Simulation summary

Crystal & Symmetry & Case & Theory & Remark & Axial hyperfine parameter b of ⁹¹Zr (defined by A∥ = a + 2b) [MHz] \\
\hline
monoclinic ZrO2 & - & lanthanum–niobium defect pair (La_{Zr}–Nb_{Zr}), charge +1, spin 1/2, about C1 symmetry, nucleus: Zr with 7 O at 2.03 to 2.32 Å, 2.23 Å from the atom with the most spin & r2SCAN on HSE06 geometries & a lower, rearranged state exists; the isotropic part lacks core polarization; in a test radical the isotropic part was over 25% off the all-electron value & -3.42 \\
ZrHfO4 & Pc, monoclinic & substitutional manganese impurity at the hafnium site, polar orthorhombic phase, Hf and Zr in alternate (001) planes, charge +1, spin 2, about C1 symmetry, nucleus: Zr with 7 O at 2.02 to 2.33 Å, 3.28 Å from the atom with the most spin & DD-PBE0 on HSE06 geometries & hardly checked against measurements for such a metal; a state with opposed spins is lower; the ground state is unsure; the isotropic part lacks core polarization & -0.43 \\